r²SCAN+rVV10 gives the etch step HF(g) → F (on 1 Mg) + H (on 1 O) (HF splitting its H-F bond, starting over Mg and O) on unpassivated MgO(100) surface (simulation cell of 1.41 nm²) a zero-point energy difference, product minus isolated reactants of 0.08 eV.
DD-PBE0 on HSE06 geometries gives substitutional Tc on the Si site in alpha-quartz SiO2 (charge +2, spin 1/2, about C2 symmetry, nucleus: Tc with 4 O at 1.74 to 1.75 Å, part of the defect and with the most spin) (remark: not checked against measurements; the sign means little, as η is near 1) a quadrupole coupling eQVzz/h of ⁹⁹Tc of 15.3 MHz.
HSE06 on r²SCAN geometries predicts that an O vacancy (charge +1; the missing O was bonded to 1 In, 1 Ga and 1 Zn; nearest metals Ga at 1.7 Å, In at 2.2 Å, Zn at 3.0 Å, Zn at 3.4 Å and Zn at 3.8 Å) in a-InGaZnO4 at a low density of 5.24 g/cm³ (remark: not checked against measurements; a learned potential made the glass; this form is never the stable one in HSE06) has a standard deviation of the complete electron paramagnetic resonance line shape from hyperfine coupling to indium, gallium and hydrogen nuclei of 90.9 mT, a root-mean-square width of the entire electron spin resonance spectrum arising from indium, gallium and hydrogen hyperfine interactions (neglecting the nucleus that broadens it most) of 58.7 mT and a spin participation ratio (as a fraction of a cell of about 170 atoms) of 0.034.
r²SCAN+rVV10 predicts that SiH3(NMe2) adsorbed on amorphous HfO2 with 6.7 F per nm² (non-dissociative adsorption, θ = 0.84 nm⁻²) (remark: one small patch, and a learned potential made the glass; the surface is metastable, as it has a lower form) has an energy cost of deforming the surface to its adsorbed geometry of 0.29 eV, a deformation energy of the adsorbate of 0.24 eV, an interaction term of the adsorption energy, with adsorbate and surface in their deformed geometries of -1.88 eV and a nonlocal dispersion contribution to the adsorption energy of -0.47 eV.